Calculated properties

RPBE run on Ru diffusion along the Σ7(321)[-111] STGB in fcc Ir (remark: the same calculation in r2SCAN missed its lab check; not relaxed in its magnetic state) finished: activation energy in the easiest direction minus the bulk's = -1.56 eV, activation energy in the easiest direction minus the bulk's, plus the segregation energy = -1.58 eV